Computed values

MACE-MPA-0+D3(BJ) (machine-learned potential) predicts that Y2PdZnO6 [No. 148] has a second-order elastic constant C11 of 225.1 GPa, a second-order elastic constant C12 of 168.5 GPa, a second-order elastic constant C13 of 63.58 GPa, a second-order elastic constant C33 of 94.39 GPa and a second-order elastic constant C44 of 16.36 GPa. PET-OMAD-S (machine-learned potential) gives LaAgIn2 [No. 160] a second-order elastic constant C11 of 58.91 GPa, a second-order elastic constant C12 of 54.97 GPa, a second-order elastic constant C13 of 50.11 GPa, a second-order elastic constant C33 of 66.59 GPa and a second-order elastic constant C44 of -1.40 GPa. LDA gives CdZnO2 [P-4m2] (on the lattice of MgZnO2) a second-order elastic constant C11 of 262.2 GPa, a second-order elastic constant C12 of 265.4 GPa, a second-order elastic constant C13 of 265.3 GPa, a second-order elastic constant C33 of 229.7 GPa and a second-order elastic constant C44 of -176.1 GPa. PET-MAD-S 1.6 (machine-learned potential) predicts that Ca2SrBr6 [P-62m] (remark: doubtful: the cell is unstable against strain in DFT) has a second-order elastic constant C11 of 17.88 GPa, a second-order elastic constant C12 of 73.45 GPa, a second-order elastic constant C13 of 25.80 GPa, a second-order elastic constant C33 of 45.74 GPa and a second-order elastic constant C44 of 20.29 GPa. MACE-MPA-0 (machine-learned potential) predicts that Ag2MnSbS4 [No. 121] (remark: doubtful: the cell is unstable against strain in DFT) has a second-order elastic constant C11 of 59.09 GPa, a second-order elastic constant C12 of 50.22 GPa, a second-order elastic constant C13 of 44.41 GPa, a second-order elastic constant C33 of 46.82 GPa and a second-order elastic constant C44 of 7.35 GPa. MACE-MPA-0 (machine-learned potential) gives Ca4Nb2S9 [P63/m] a second-order elastic constant C11 of 33.42 GPa, a second-order elastic constant C12 of 96.82 GPa, a second-order elastic constant C13 of 31.24 GPa, a second-order elastic constant C33 of 56.67 GPa and a second-order elastic constant C44 of -7.10 GPa. PBEsol gives InSnAs [No. 216] (remark: doubtful: the cell is unstable against strain in DFT) a second-order elastic constant C11 of 43.68 GPa, a second-order elastic constant C12 of 48.50 GPa and a second-order elastic constant C44 of -19.90 GPa. vdW-DF2 gives Mg2HgPb [No. 225] a second-order elastic constant C11 of 43.14 GPa, a second-order elastic constant C12 of 23.16 GPa and a second-order elastic constant C44 of 0.09 GPa.